First-principles data

crystal  symmetry  system  functional  remark  result
WMoGe4  Cmmm  point defect V_W⁰, simulation box of 36 atoms  r2SCAN  -  mean outward shift of the defect site's first shell of neighbours -0.039 Å; largest shift of a host atom 0.058 Å
SnTe2  P-3m1  neutral Te interstitial, 27-atom cell  HSE06  doubtful: the cell, or its vacuum, may be too small for this result  density of states within about 0.4 eV of the Fermi level 0.429 states/eV per atom